monoclinic Fe9Ge (C2, no. 5), (510) slab | DFT-r2SCAN | surface energy per unit area 2.1 J m-2
orthorhombic BaIn2BiSb (Pnma, no. 62), (001) slab | r2SCAN+rVV10 | surface energy per unit area 0.6 J m-2
hexagonal YFe3Si2 (P6/mmm, no. 191), (30-31) slab | DFT-r2SCAN | surface energy per unit area 2.0 J m-2
Y2PtAl (Amm2), (001) surface | DFT-r2SCAN | surface energy per unit area 0.9 J m-2